clean (0001) surface of ruthenium, surface Ru atom (bonded to H and 9 Ru, and to C of the adsorbate; 0.1 Å above the adsorbate-free surface's top heavy atom; one of 4 alike) beside reacted HfCp2Me2 (split into C11H13Hf (on Ru) and CH3 (on Ru)), at a coverage of 0.99/nm²; r²SCAN on r²SCAN+rVV10 geometries (remark: other products may be lower); ground-state QTAIM charge of Ru 0.00 e; atoms-in-molecules (AIM) charge on Ru with the core vacancy present and its charge counted -0.26 e; spread of the Ru 3d5/2 initial-state shifts across like atoms (highest minus lowest) 0.05 eV
an extra Ru atom in amorphous SiBCN with 8% H, charge +1, mean over cells; DFT (r2SCAN) (remark: the glass is a bond-switching model; charge or spin leaves the guest in some cells; an electronic state is unsure); Bader charge of Ru at the transition state of migration 0.25 e; net spin moment at the transition state of migration 1.7 Bohr magnetons; closest-atom distance from Ru in the transition-state configuration for migration 2.07 angstrom; distortion energy of the amorphous matrix at the saddle point for migration 1.95 eV